Calculated properties

Formula & Case & Method & Remark & Coverage-averaged reaction energy, 0 → this coverage [eV] \\
\hline
a-InGaZnO$_4$ with surface OH (rearranged structure) after OH → F exchange at 0.9 sites/nm² & reaction OH(surface) + HF(g) → F(surface) + H2O(g), 1.16 nm² slab cell & r2SCAN+rVV10 & not checked against measurements; one patch of a glass that a learned potential made & -0.38 \\